Q: What does HISS give for monoclinic Ag2AsBa4P in P2/m?
A: The theoretical direct gap E_g,dir is 1.384 eV.

Q: What does PET-MAD-S 1.6+D3(BJ) (machine-learned potential) give for rhombohedral Br6INa in R-3?
A: The V/N is 31.9 Å³ per atom.

Task: estimate the r2SCAN result for SnGe in F-43m (at 0.5 GPa).
Answer: DOS near E_F (about ±0.2 eV) 0.013 states/eV per atom

Task: estimate the HSE06 result for Al5As2Sb3 in I-4m2 (on the lattice of Ga5As2Sb3).
Answer: theoretical direct gap E_g,dir 1.686 eV